Computed values

Calculations on Zn₄SbB₃O₁₀ [Cm, No. 8] with PBE yield a minimum distance from B to its nearest neighbors of 1.374 Å and a largest B–ligand distance in the first coordination shell of 1.398 Å.
With PBEsol, we obtain for CoFeB [Cm, No. 8] a minimum distance from B to its nearest neighbors of 2.036 Å and a largest B–ligand distance in the first coordination shell of 2.141 Å.
Calculations on CoFe3B4 [Pm] with PBE yield a minimum distance from B to its nearest neighbors of 1.797 Å and a largest B–ligand distance in the first coordination shell of 1.805 Å.